First-principles data

amorphous InGaZnO₄ with a low mass density of 5.24 g cm⁻³, In atom (bonded to 5 O; 3.45 Å from the defect) at interstitial H (charge -1; as H on metal; nearest metals Ga at 1.6 Å, Zn at 3.1 Å, Zn at 3.2 Å, Ga at 3.2 Å and Zn at 3.3 Å)
functional: LAK on r2SCAN geometries
remark: such values missed their lab check, which had only other elements; a learned potential made the glass; usually not the lowest form at this charge
¹¹⁵In nuclear quadrupole coupling constant (C_Q): 236 MHz